Relaxed structures from a DFT study of Mg on Al's site next to Si on Al's site in LaAlO3 (R-3c)

They can include metastable forms and reference structures, such as a clean host or a free molecule. Learned potentials proposed many of the starting structures, and made any amorphous part.

A periodic cell (Al30La32MgO96Si), relaxed in DD-r2SCAN (22.6% exact exchange):
160
Lattice="0 0 -13.0462 0 -12.3347 4.3487 -10.6821 6.1673 4.3487" pbc="T T T"
Al -2.669 -1.543 -10.867
O -0.158 -4.628 -9.787
O -3.932 -2.431 -9.777
O -1.259 -2.174 -9.762
O -2.808 0.003 -9.77
Al -5.339 -3.08 -8.692
Al -0.007 -3.092 -8.7
Al -2.676 1.546 -8.698
O -1.416 -8.623 -7.62
O -2.513 -6.171 -7.601
O -4.071 -3.983 -7.615
O -1.401 -3.723 -7.607
O -5.184 -1.55 -7.588
La -2.685 -1.555 -7.618
La -8.011 -1.542 -7.605
O -6.74 0.635 -7.621
O -1.367 0.6 -7.553
O -4.06 0.889 -7.604
O -7.859 3.07 -7.595
O -9.426 5.236 -7.647
Al -0.016 -9.242 -6.529
Al -2.669 -4.621 -6.523
Al -5.336 -0.001 -6.521
Si -0.014 -0.004 -6.513
Al -8.018 4.61 -6.53
O -0.18 -7.68 -5.456
O -8.161 -3.077 -5.452
O -2.809 -3.056 -5.453
O -1.205 -0.854 -5.483
O -1.281 -10.153 -5.425
O -3.942 -9.893 -5.425
La -8.009 -7.704 -5.432
O -5.486 -7.705 -5.446
La -2.679 -7.705 -5.437
O -3.934 -5.515 -5.443
O -6.61 -5.274 -5.439
O -1.271 -5.249 -5.42
La -10.679 -3.084 -5.431
La -5.349 -3.089 -5.433
O -6.601 -0.889 -5.434
O -9.272 -0.635 -5.437
O -3.917 -0.633 -5.428
La -8.01 1.54 -5.434
O -5.486 1.544 -5.446
La -2.689 1.551 -5.429
O -9.292 3.715 -5.425
Al -5.339 -6.168 -4.352
Al -8.015 -1.54 -4.351
Al -0.005 -6.162 -4.35
Al -2.677 -1.541 -4.345
Al -5.338 3.079 -4.347
O -2.513 -9.27 -3.251
La -5.342 -9.247 -3.259
O -4.07 -7.075 -3.275
O -6.741 -6.823 -3.27
O -1.405 -6.819 -3.257
O -10.538 -4.639 -3.259
O -5.174 -4.627 -3.281
La -2.67 -4.63 -3.258
O -6.747 -2.434 -3.279
O -1.399 -2.437 -3.295
O -9.432 -2.181 -3.282
O -4.075 -2.185 -3.265
La -10.679 0 -3.261
O -7.873 0.003 -3.257
La -5.354 -0.002 -3.254
O -2.505 -0.012 -3.265
O -9.429 2.202 -3.258
O -4.072 2.163 -3.276
O -6.749 2.431 -3.262
La -8.009 -4.625 -3.224
O -10.553 4.68 -3.198
Al -2.671 -7.714 -2.174
Al -5.327 -3.079 -2.184
Al 0 -3.081 -2.178
Al -8.015 1.546 -2.172
Al -2.669 1.538 -2.178
O -0.163 -10.868 -1.119
O -3.933 -8.607 -1.088
O -6.602 -8.357 -1.076
O -1.262 -8.374 -1.084
La -10.664 -6.16 -1.105
O -8.195 -6.232 -1.14
O -2.814 -6.169 -1.092
La -0.005 -6.169 -1.087
La -5.363 -6.148 -1.075
O -6.539 -3.956 -1.133
O -1.258 -3.976 -1.091
O -9.346 -3.673 -1.104
O -3.907 -3.716 -1.09
La -8.014 -1.571 -1.074
O -5.483 -1.523 -1.095
La -2.675 -1.542 -1.079
O -0.163 -1.533 -1.11
O -3.932 0.65 -1.089
O -9.28 0.656 -1.087
O -6.607 0.912 -1.078
La -10.677 3.067 -1.082
O -8.168 3.101 -1.095
La -5.34 3.081 -1.085
Al 0.001 -9.249 0.006
Mg -8.022 -4.634 0.009
Al -2.667 -4.626 0
Al -5.341 0.004 0.003
Al -0.002 -0.004 -0.005
Al -8.01 4.617 0.007
O -1.401 -9.912 1.073
La -7.991 -7.696 1.069
O -5.171 -7.742 1.113
La -2.669 -7.709 1.086
O -6.704 -5.589 1.13
O -1.401 -5.528 1.078
O -4.065 -5.277 1.09
La -10.668 -3.071 1.068
La -5.368 -3.096 1.074
O -2.512 -3.09 1.101
La -0.003 -3.09 1.084
O -9.424 -0.892 1.079
O -4.073 -0.899 1.088
O -1.408 -0.651 1.089
O -6.741 -0.626 1.1
O -10.534 1.541 1.095
La -8.011 1.538 1.089
O -5.184 1.543 1.092
La -2.672 1.537 1.087
O -6.753 3.718 1.09
O -9.42 3.982 1.076
O -9.543 -5.345 1.184
O -7.856 -3.033 1.159
Al -5.333 -6.179 2.186
Al -0.001 -6.168 2.175
Al -8.012 -1.529 2.189
Al -5.342 3.083 2.176
O -2.821 -9.244 3.244
O -9.351 -6.786 3.233
La -7.993 -4.612 3.243
O -1.268 -11.43 3.267
O -6.616 -7.07 3.284
O -1.265 -7.064 3.263
O -3.937 -6.804 3.278
O -5.483 -4.616 3.265
La -2.677 -4.626 3.256
O -9.294 -2.441 3.271
O -6.604 -2.16 3.302
O -8.174 0.008 3.258
La -5.339 0 3.261
O -6.606 2.187 3.264
O -9.274 2.455 3.268
Al -2.671 -7.71 4.349
Al -8.012 1.541 4.35
O -4.078 -8.356 5.435
O -7.884 -6.173 5.425
La -5.345 -6.165 5.438
O -9.424 -3.99 5.418
O -6.747 -3.738 5.437
O -10.539 -1.548 5.446
O -9.417 0.894 5.436
La -10.678 -6.166 5.456
Al -8.016 -4.627 6.521
O -9.282 -5.518 7.604

A periodic cell (Al30La32MgO96Si), relaxed in r2SCAN:
160
Lattice="0 0 -13.1111 0 -12.3986 4.3704 -10.7375 6.1993 4.3704" pbc="T T T"
Al -2.683 -1.551 -10.921
O -1.265 -7.11 -9.83
O -0.171 -4.65 -9.838
O -3.946 -2.452 -9.824
O -1.259 -2.174 -9.811
La -5.366 0.001 -9.834
O -2.834 0.004 -9.821
O -6.634 2.19 -9.829
Al -5.367 -3.096 -8.735
Al -0.007 -3.109 -8.744
Al -2.69 1.554 -8.741
O -1.43 -8.682 -7.66
O -4.098 -4.018 -7.655
La -2.699 -1.564 -7.656
O -6.781 0.624 -7.661
O -9.481 5.248 -7.688
O -2.513 -6.206 -7.635
O -1.414 -3.734 -7.647
La -8.052 -1.55 -7.643
O -5.198 -1.561 -7.621
O -1.382 0.592 -7.592
O -4.088 0.903 -7.644
O -7.886 3.083 -7.629
Al -0.016 -9.29 -6.562
Al -2.682 -4.645 -6.556
Al -5.364 -0.002 -6.553
Al -8.06 4.634 -6.563
Si -0.014 -0.004 -6.546
O -1.28 -10.215 -5.45
O -3.956 -9.932 -5.451
La -8.05 -7.744 -5.459
O -5.526 -7.743 -5.476
La -2.694 -7.745 -5.464
O -0.195 -7.716 -5.487
O -3.948 -5.552 -5.469
O -6.639 -5.289 -5.465
La -10.735 -3.1 -5.458
O -8.215 -3.091 -5.481
La -5.377 -3.105 -5.46
O -2.837 -3.069 -5.484
O -6.629 -0.902 -5.459
O -1.205 -0.868 -5.507
O -9.314 -0.626 -5.463
O -3.931 -0.623 -5.452
La -8.052 1.548 -5.46
O -5.527 1.555 -5.477
La -2.703 1.559 -5.455
O -9.334 3.725 -5.45
O -1.272 -5.262 -5.445
Al -5.367 -6.2 -4.373
Al -0.005 -6.194 -4.372
Al -8.056 -1.548 -4.373
Al -2.692 -1.549 -4.366
Al -5.365 3.095 -4.368
La -5.369 -9.295 -3.275
O -2.514 -9.32 -3.265
O -4.097 -7.124 -3.292
O -6.783 -6.849 -3.288
O -1.418 -6.845 -3.274
O -10.579 -4.666 -3.27
O -5.188 -4.652 -3.295
La -2.684 -4.654 -3.275
O -6.789 -2.459 -3.296
O -1.412 -2.464 -3.314
O -9.488 -2.183 -3.301
O -4.103 -2.187 -3.283
La -10.735 0 -3.278
O -7.902 0.001 -3.271
La -5.382 -0.002 -3.271
O -2.506 -0.015 -3.277
O -9.484 2.202 -3.275
O -4.1 2.16 -3.295
O -6.79 2.453 -3.28
La -8.05 -4.649 -3.24
O -10.596 4.702 -3.213
Al -2.685 -7.754 -2.185
Al -5.354 -3.095 -2.195
Al 0 -3.097 -2.189
Al -2.683 1.546 -2.189
Al -8.056 1.553 -2.183
O -8.253 -6.261 -1.151
O -0.175 -10.922 -1.126
O -3.947 -8.66 -1.092
O -6.63 -8.386 -1.078
O -1.262 -8.405 -1.089
La -10.72 -6.193 -1.11
La -5.39 -6.179 -1.081
O -2.841 -6.199 -1.1
La -0.006 -6.201 -1.093
O -6.565 -3.986 -1.137
O -1.258 -4.005 -1.095
O -9.388 -3.676 -1.106
O -3.92 -3.723 -1.095
La -8.056 -1.578 -1.08
O -5.524 -1.529 -1.102
La -2.689 -1.549 -1.085
O -0.177 -1.538 -1.12
O -9.322 0.65 -1.09
O -3.945 0.644 -1.092
O -6.635 0.929 -1.083
La -10.731 3.084 -1.087
O -8.221 3.119 -1.103
La -5.368 3.097 -1.091
Al 0.001 -9.297 0.007
Mg -8.064 -4.658 0.009
Al -2.681 -4.65 0
Al -5.368 0.004 0.003
Al -0.002 -0.004 -0.005
Al -8.051 4.641 0.007
O -1.415 -9.955 1.077
O -5.183 -7.785 1.124
La -8.032 -7.737 1.075
La -2.682 -7.749 1.092
O -6.745 -5.634 1.133
O -1.414 -5.569 1.082
O -4.093 -5.295 1.093
La -10.725 -3.087 1.073
La -5.396 -3.111 1.079
O -2.514 -3.107 1.109
La -0.003 -3.107 1.089
O -9.48 -0.911 1.082
O -4.101 -0.916 1.092
O -6.782 -0.62 1.104
O -1.421 -0.645 1.092
O -10.575 1.546 1.104
La -8.052 1.545 1.095
O -5.199 1.549 1.1
La -2.686 1.545 1.092
O -6.795 3.725 1.095
O -9.475 4.011 1.08
O -9.599 -5.364 1.187
O -7.882 -3.052 1.17
Al -5.36 -6.212 2.197
Al -0.001 -6.201 2.186
Al -8.053 -1.537 2.2
Al -5.37 3.099 2.187
O -1.268 -11.476 3.285
O -2.848 -9.289 3.256
O -6.643 -7.115 3.303
O -9.391 -6.81 3.25
O -3.951 -6.825 3.296
La -8.035 -4.636 3.26
O -5.525 -4.637 3.276
La -2.691 -4.65 3.273
O -9.336 -2.463 3.289
O -6.632 -2.156 3.321
O -8.23 0.011 3.271
O -9.316 2.481 3.287
Al -2.685 -7.75 4.37
Al -8.053 1.549 4.371
O -9.479 -4.023 5.444
O -4.106 -8.39 5.46
La -10.733 -6.199 5.483
O -7.914 -6.207 5.455
La -5.373 -6.197 5.465
O -6.788 -3.749 5.462
O -10.582 -1.558 5.476
O -9.473 0.908 5.462
Al -8.057 -4.65 6.554
O -9.323 -5.556 7.644

A periodic cell (Al30La32MgO96Si, charge +2, net moment 2 μB), relaxed in HSEsol:
160
Lattice="0 0 -12.9794 0 -12.2856 4.3265 -10.6397 6.1428 4.3265" pbc="T T T"
O -1.398 -0.62 -11.872
Al -2.647 -1.531 -10.804
La -5.299 0.05 -9.753
La -2.642 -4.611 -9.724
O -0.168 -4.636 -9.702
O -1.252 -2.183 -9.724
O -2.8 -0.02 -9.686
La -7.985 4.61 -9.716
Al -0.017 -3.089 -8.655
Al -2.653 -7.684 -8.642
Al -5.294 -3.112 -8.643
Al -2.664 1.532 -8.648
Al -10.634 6.138 -8.642
O -5.239 -1.507 -7.676
La -2.65 -10.747 -7.571
O -1.403 -8.587 -7.566
O -2.498 -6.12 -7.586
La -0.003 -6.146 -7.565
O -6.733 -3.692 -7.566
O -1.402 -3.683 -7.552
La -2.682 -1.548 -7.58
O -6.724 0.669 -7.569
O -9.392 0.912 -7.552
O -4.055 0.902 -7.557
O -7.82 3.08 -7.59
La -5.324 3.067 -7.572
O -9.385 5.227 -7.582
O -4.041 -8.29 -7.537
La -5.306 -6.136 -7.532
O -4.059 -3.933 -7.533
La -8.006 -1.527 -7.528
O -1.377 0.61 -7.491
Al -0.002 -9.197 -6.472
Al -7.985 -4.609 -6.477
Al -2.654 -4.603 -6.477
Al -5.33 -0.002 -6.502
Si -0.024 -0.002 -6.468
Al -7.986 4.587 -6.495
O -1.21 -0.882 -5.464
O -3.911 -0.685 -5.458
O -1.256 -10.141 -5.395
O -3.933 -9.885 -5.409
O -5.484 -7.695 -5.395
La -2.666 -7.679 -5.408
O -0.204 -7.661 -5.404
O -3.923 -5.522 -5.425
O -6.577 -5.263 -5.421
O -1.262 -5.243 -5.397
La -10.637 -3.075 -5.386
O -8.135 -3.09 -5.38
La -5.323 -3.084 -5.384
O -2.796 -3.078 -5.382
La -0.017 -3.097 -5.399
O -6.571 -0.93 -5.421
O -9.227 -0.655 -5.424
La -7.979 1.519 -5.417
O -5.468 1.502 -5.383
La -2.692 1.531 -5.398
O -9.255 3.667 -5.41
La -10.633 6.138 -5.418
Al -5.322 -6.147 -4.325
Al -0.006 -6.145 -4.326
Al -7.983 -1.545 -4.317
Al -2.668 -1.545 -4.328
Al -5.313 3.061 -4.326
O -2.503 -9.217 -3.262
O -5.158 -4.597 -3.267
O -1.394 -2.419 -3.253
O -7.826 0.011 -3.261
O -2.502 0.002 -3.281
La -8.017 4.533 -3.3
La -0.041 -9.204 -3.248
O -4.063 -7.036 -3.237
O -6.719 -6.772 -3.231
O -1.395 -6.776 -3.214
O -10.457 -4.604 -3.227
La -7.971 -4.615 -3.198
La -2.653 -4.612 -3.239
O -6.737 -2.44 -3.204
O -4.075 -2.152 -3.241
O -9.393 -2.144 -3.234
La -5.322 -0.005 -3.246
La -0.015 0 -3.207
O -9.391 2.208 -3.23
O -4.058 2.163 -3.248
O -6.721 2.442 -3.229
O -10.513 4.682 -3.209
Al -2.662 -7.689 -2.16
Al -7.984 1.538 -2.163
Al -2.657 1.529 -2.163
Al -5.298 -3.08 -2.149
O -0.178 -10.848 -1.067
O -3.925 -8.603 -1.107
O -1.268 -8.363 -1.081
O -6.576 -8.348 -1.081
O -8.164 -6.234 -1.076
La -5.305 -6.18 -1.107
O -2.809 -6.169 -1.057
La -0.02 -6.146 -1.067
O -1.24 -3.996 -1.089
O -3.856 -3.698 -1.109
La -7.971 -1.515 -1.102
La -2.646 -1.528 -1.085
O -0.165 -1.547 -1.069
O -9.237 0.628 -1.095
O -3.918 0.626 -1.101
O -6.576 0.899 -1.09
La -5.294 3.038 -1.104
O -8.151 3.08 -1.071
O -6.46 -4.014 -1.027
O -9.257 -3.608 -1.037
O -5.468 -1.542 -1.046
Al -0.009 -9.216 0.012
Mg -8.004 -4.645 0.044
Al -2.648 -4.611 -0.006
Al -5.32 0.015 0.002
Al -8.037 4.606 0.002
La -5.23 -3.041 1.043
O -5.151 1.574 1.043
O -6.677 3.781 0.995
O -1.397 -9.859 1.093
O -5.117 -7.689 1.08
La -2.637 -7.7 1.08
O -1.418 -5.498 1.099
O -4.085 -5.22 1.071
O -2.508 -3.055 1.069
La -0.002 -3.077 1.078
O -9.378 -0.921 1.061
O -4.057 -0.865 1.105
O -6.727 -0.573 1.117
O -10.471 1.537 1.071
La -7.978 1.564 1.069
O -9.376 3.977 1.103
O -9.517 -5.278 1.209
O -6.754 -5.653 1.283
O -7.686 -3.034 1.267
Al -5.231 -6.15 2.178
Al -0.009 -6.147 2.171
Al -8.023 -1.462 2.177
Al -10.637 3.064 2.169
O -6.645 -6.998 3.15
O -1.26 -7.063 3.241
O -9.327 -6.78 3.221
O -3.914 -2.452 3.236
O -9.265 -2.446 3.242
O -6.604 -2.238 3.182
O -6.6 2.176 3.184
O -9.236 2.427 3.245
O -1.256 -11.398 3.253
O -2.821 -9.23 3.26
O -3.923 -6.801 3.266
La -8.002 -4.601 3.308
O -5.447 -4.634 3.29
O -8.14 -0.019 3.289
Al -7.988 1.541 4.325
O -7.842 -6.128 5.363
O -9.391 -3.962 5.412
O -10.503 -1.525 5.399
Al -5.309 -9.199 6.473
O -9.237 -5.523 7.563

A periodic cell (Al30La32MgO96Si, charge +1, net moment 1 μB), relaxed in HSEsol:
160
Lattice="0 0 -12.9794 0 -12.2856 4.3265 -10.6397 6.1428 4.3265" pbc="T T T"
O -1.401 -0.63 -11.879
La -2.657 1.532 -11.894
Al -2.655 -1.532 -10.805
La -2.657 -4.594 -9.725
O -0.182 -4.624 -9.721
O -3.913 -2.431 -9.731
O -1.254 -2.166 -9.711
La -5.318 0.011 -9.73
O -2.81 -0.003 -9.706
Al -0.018 -3.089 -8.658
Al -2.656 -7.682 -8.646
Al -5.316 -3.064 -8.641
Al -2.663 1.537 -8.649
O -1.41 -8.598 -7.578
O -2.484 -6.135 -7.572
O -4.056 -3.966 -7.566
O -6.724 -3.702 -7.555
O -1.399 -3.693 -7.554
La -7.98 -1.53 -7.559
O -5.147 -1.535 -7.552
La -2.678 -1.547 -7.572
O -6.712 0.634 -7.593
O -9.388 0.91 -7.557
O -4.047 0.905 -7.551
O -7.805 3.063 -7.573
La -5.32 3.064 -7.575
O -9.384 5.214 -7.599
O -4.047 -8.297 -7.549
La -5.309 -6.123 -7.54
O -1.373 0.592 -7.506
Al -0.012 -9.207 -6.494
Al -7.983 -4.607 -6.485
Al -2.657 -4.604 -6.484
Al -5.313 -0.005 -6.484
Si -0.019 -0.002 -6.473
Al -7.985 4.584 -6.497
O -1.202 -0.872 -5.456
O -1.266 -10.136 -5.404
O -3.931 -9.852 -5.393
La -7.982 -7.674 -5.397
O -5.493 -7.68 -5.415
La -2.664 -7.679 -5.409
O -0.196 -7.661 -5.413
O -3.922 -5.516 -5.427
O -6.58 -5.251 -5.409
O -1.265 -5.228 -5.387
La -10.634 -3.072 -5.395
O -8.144 -3.079 -5.398
La -5.326 -3.076 -5.395
O -2.812 -3.055 -5.407
La -0.014 -3.096 -5.399
O -6.572 -0.914 -5.404
O -9.232 -0.632 -5.41
O -3.898 -0.627 -5.396
La -7.978 1.514 -5.417
O -5.487 1.523 -5.405
La -2.681 1.538 -5.401
O -9.256 3.669 -5.412
Al -5.321 -6.146 -4.329
Al -0.004 -6.141 -4.324
Al -7.986 -1.543 -4.317
Al -2.668 -1.536 -4.318
Al -5.312 3.061 -4.327
O -4.062 -7.055 -3.254
O -5.14 -4.61 -3.26
O -1.395 -2.436 -3.271
O -9.405 -2.149 -3.253
O -4.057 2.143 -3.263
La -8.018 4.538 -3.303
O -2.481 -9.224 -3.249
O -6.718 -6.779 -3.236
O -1.398 -6.773 -3.223
O -10.472 -4.615 -3.248
La -7.981 -4.617 -3.202
La -2.655 -4.61 -3.237
O -6.741 -2.458 -3.218
O -4.074 -2.158 -3.24
La -10.638 -0.004 -3.243
O -7.821 0.004 -3.247
La -5.33 -0.011 -3.24
O -2.478 -0.01 -3.248
La -0.008 0.006 -3.214
O -9.388 2.193 -3.246
O -6.718 2.437 -3.228
O -10.504 4.662 -3.193
Al -2.655 -7.69 -2.165
Al -0.001 -3.072 -2.16
Al -7.985 1.531 -2.16
Al -2.657 1.528 -2.165
Al -5.301 -3.084 -2.149
O -0.179 -10.831 -1.092
O -3.919 -8.599 -1.104
O -6.575 -8.332 -1.068
O -1.258 -8.341 -1.075
O -8.17 -6.233 -1.088
La -5.308 -6.17 -1.11
O -2.823 -6.158 -1.074
La -10.634 -6.139 -1.096
La -0.004 -6.147 -1.08
O -6.466 -4.027 -1.054
O -1.244 -3.987 -1.087
O -9.287 -3.651 -1.101
O -3.863 -3.686 -1.097
La -7.99 -1.558 -1.064
O -5.486 -1.537 -1.062
La -2.661 -1.534 -1.074
O -0.182 -1.534 -1.088
O -9.242 0.633 -1.092
O -3.925 0.633 -1.097
O -6.582 0.914 -1.068
La -5.3 3.037 -1.101
O -8.164 3.092 -1.089
Al -0.003 -9.214 0.009
Mg -8.021 -4.622 0.026
Al -2.659 -4.605 -0.002
Al -5.322 0.008 0.005
Al -0.002 -0.004 0.001
Al -8.034 4.611 -0.004
O -6.682 3.761 0.984
O -1.396 -9.86 1.083
O -5.107 -7.698 1.094
La -2.634 -7.694 1.075
O -1.42 -5.514 1.085
O -4.093 -5.218 1.068
La -10.633 -3.057 1.067
O -2.494 -3.07 1.091
La -0.006 -3.079 1.077
La -5.324 -3.034 1.083
O -9.381 -0.902 1.07
O -4.058 -0.888 1.087
O -6.714 -0.601 1.112
O -10.467 1.541 1.081
La -7.979 1.537 1.078
O -5.147 1.557 1.065
O -9.379 3.982 1.096
O -9.521 -5.301 1.188
O -7.786 -3.034 1.161
O -6.751 -5.652 1.261
Al -5.233 -6.145 2.175
Al -0.008 -6.147 2.167
Al -7.977 -1.521 2.182
O -6.64 -6.993 3.148
O -2.834 -9.217 3.238
O -1.261 -7.062 3.239
O -9.32 -6.757 3.225
O -9.258 -2.443 3.248
O -8.163 0.007 3.25
O -6.602 2.184 3.191
O -1.262 -11.379 3.258
O -3.925 -6.776 3.277
La -7.98 -4.561 3.267
O -5.466 -4.604 3.263
O -6.576 -2.139 3.295
O -9.241 2.454 3.258
Al -7.988 1.54 4.319
O -7.827 -6.134 5.37
O -9.388 -3.975 5.397
O -10.487 -1.534 5.409
Al -5.311 -9.202 6.474
O -9.239 -5.522 7.555

A periodic cell (Al30La32MgO96Si), relaxed in HSEsol:
160
Lattice="0 0 -12.9794 0 -12.2856 4.3265 -10.6397 6.1428 4.3265" pbc="T T T"
Al -2.659 -1.537 -10.811
O -0.177 -4.609 -9.736
O -3.906 -2.439 -9.727
O -1.244 -2.148 -9.713
La -5.317 0.001 -9.735
O -2.816 0.002 -9.719
Al -0.007 -3.078 -8.654
Al -2.663 1.538 -8.651
Al -5.318 -3.068 -8.648
O -1.421 -8.608 -7.582
O -2.482 -6.147 -7.562
O -4.065 -3.986 -7.577
O -1.406 -3.691 -7.568
La -2.675 -1.551 -7.579
La -7.979 -1.537 -7.567
O -6.724 0.613 -7.582
O -4.054 0.903 -7.565
O -7.806 3.057 -7.556
O -9.398 5.195 -7.609
O -5.143 -1.545 -7.548
O -1.374 0.581 -7.514
Al -0.016 -9.205 -6.496
Al -2.658 -4.603 -6.49
Al -5.315 -0.002 -6.487
Si -0.015 -0.004 -6.479
Al -7.986 4.592 -6.497
O -1.192 -0.87 -5.452
O -1.263 -10.131 -5.397
O -3.915 -9.836 -5.397
La -7.976 -7.673 -5.404
O -5.484 -7.675 -5.417
La -2.67 -7.675 -5.41
O -0.201 -7.649 -5.43
O -3.908 -5.511 -5.416
O -6.574 -5.237 -5.412
O -1.256 -5.21 -5.391
La -10.636 -3.072 -5.403
O -8.148 -3.064 -5.423
La -5.328 -3.077 -5.405
O -2.819 -3.043 -5.427
O -6.565 -0.903 -5.405
O -9.225 -0.615 -5.41
O -3.892 -0.612 -5.4
La -7.978 1.534 -5.406
O -5.485 1.539 -5.419
La -2.68 1.545 -5.4
O -9.244 3.683 -5.397
Al -5.318 -6.143 -4.329
Al -0.004 -6.138 -4.328
Al -7.983 -1.534 -4.329
Al -2.665 -1.533 -4.324
Al -5.317 3.067 -4.324
O -4.063 -7.064 -3.258
O -6.725 -6.777 -3.252
O -5.133 -4.607 -3.265
O -6.731 -2.442 -3.261
O -1.403 -2.447 -3.279
O -9.406 -2.155 -3.267
O -4.067 2.135 -3.26
La -5.32 -9.211 -3.242
O -2.483 -9.233 -3.234
O -1.409 -6.774 -3.24
O -10.474 -4.621 -3.24
La -7.976 -4.606 -3.207
La -2.659 -4.611 -3.242
O -4.069 -2.157 -3.249
La -10.637 0.001 -3.245
O -7.823 0.003 -3.241
La -5.333 -0.003 -3.238
O -2.474 -0.012 -3.246
O -9.402 2.177 -3.24
O -6.733 2.439 -3.246
O -10.492 4.661 -3.183
Al -2.66 -7.683 -2.163
Al -5.305 -3.067 -2.173
Al 0 -3.069 -2.167
Al -7.983 1.54 -2.161
Al -2.659 1.532 -2.167
O -0.182 -10.825 -1.11
O -3.908 -8.59 -1.082
O -6.566 -8.304 -1.069
O -1.247 -8.324 -1.079
O -8.186 -6.205 -1.134
La -10.622 -6.136 -1.1
La -5.34 -6.124 -1.07
O -2.823 -6.145 -1.086
La -0.006 -6.146 -1.082
O -6.502 -3.96 -1.125
O -1.243 -3.978 -1.085
O -3.88 -3.684 -1.086
O -9.296 -3.638 -1.095
La -7.982 -1.563 -1.069
O -5.482 -1.518 -1.089
La -2.665 -1.535 -1.074
O -0.184 -1.526 -1.106
O -9.233 0.635 -1.081
O -3.906 0.629 -1.083
O -6.57 0.926 -1.073
La -10.634 3.055 -1.076
O -8.155 3.089 -1.09
La -5.319 3.07 -1.079
Al 0.001 -9.215 0.004
Mg -7.991 -4.615 0.01
Al -2.656 -4.607 -0.001
Al -5.319 0.004 0.003
Al -0.002 -0.004 -0.004
Al -7.98 4.6 0.005
O -1.406 -9.855 1.067
La -7.959 -7.666 1.062
O -5.128 -7.712 1.11
La -2.657 -7.679 1.081
O -6.689 -5.586 1.122
O -1.406 -5.524 1.073
O -4.06 -5.238 1.083
La -10.626 -3.058 1.061
La -5.346 -3.083 1.067
O -2.483 -3.077 1.096
La -0.003 -3.079 1.078
O -9.396 -0.908 1.073
O -4.068 -0.913 1.083
O -6.724 -0.605 1.095
O -1.412 -0.63 1.083
O -10.47 1.534 1.09
La -7.979 1.532 1.084
O -5.143 1.537 1.086
La -2.661 1.531 1.081
O -6.737 3.687 1.085
O -9.394 3.983 1.071
O -9.515 -5.305 1.175
O -7.802 -3.023 1.153
Al -5.312 -6.155 2.174
Al -0.001 -6.144 2.164
Al -7.979 -1.523 2.178
Al -5.321 3.071 2.164
O -2.831 -9.206 3.226
O -1.249 -7.054 3.246
O -9.302 -6.743 3.217
La -7.961 -4.593 3.226
O -5.482 -4.597 3.246
La -2.667 -4.608 3.24
O -8.164 0.008 3.241
O -6.569 2.16 3.247
O -1.252 -11.366 3.252
O -6.579 -7.059 3.268
O -3.91 -6.758 3.262
O -9.246 -2.45 3.253
O -6.569 -2.132 3.286
O -9.227 2.464 3.252
Al -2.66 -7.679 4.327
Al -7.98 1.535 4.328
O -4.073 -8.304 5.407
La -10.635 -6.142 5.43
O -7.834 -6.147 5.397
La -5.325 -6.141 5.41
O -9.396 -3.991 5.391
O -6.73 -3.706 5.409
O -10.477 -1.542 5.417
O -9.391 0.909 5.409
Al -7.984 -4.608 6.488
O -9.234 -5.514 7.565
